Task: estimate the DFT (PBE) result for Hg1 Nd1 Ni5 (space group Pnma, #62).
Answer: lattice constant a 8.207 Å, lattice constant b 4.882 Å and lattice constant c 10.37 Å

Q: What does DFT (PBEsol) give for As1 Cu3 Li3 P1 (space group P3m1, #156)?
A: The lattice constant a is 4.067 Å, the lattice constant c is 7.457 Å, the density is 4.934 g/cm³ and the mean distance to the nearest neighbour is 2.400 Å.